First-principles data

Calculations on Cl3Cs2Rb in P-3m1, no. 164 with mBEEF yield a calculated E_g (direct) of 5.670 eV.

Calculations on C4Si3Ti in Amm2, no. 38 (+1% biaxial strain parallel to (001)) with GFN1-xTB (tight binding) yield a calculated E_g (direct) of 1.065 eV.

Calculations on GaIn2P3 in I-4m2, no. 119 (-2.25% biaxial (001) strain at constant perpendicular cell length) with DD-r2SCANH yield a calculated E_g (direct) of 1.910 eV.

With HSE, we obtain for AgCs4I3 in Cmmm, no. 65 (under 8 GPa pressure) a calculated E_g (direct) of 1.376 eV.

Calculations on AuFO2Sr2 in R-3m, no. 166 with DFT-LDA yield a calculated E_g (direct) of 2.542 eV.

With r²SCAN, we obtain for Al3As3GaP in Pmm2, no. 25 a calculated E_g (direct) of 1.747 eV.

With HSE, we obtain for HfMgN4Sc2 in P2/m, no. 10 (+1% axial strain in the [100] direction) a calculated E_g (direct) of 0.720 eV.

Calculations on InAlN2 in R3m (+1.6% biaxial strain in the (10-10) plane) with evGW0@r2SCAN yield a calculated E_g (direct) of 1.678 eV. In the lab, Al0.5In0.5N (alloy, wurtzite, P63mc) shows an optical gap of 2.56 eV (film, sputtered on sapphire, degenerate n-type 10^20-10^21 cm-3, Burstein-Moss shifted).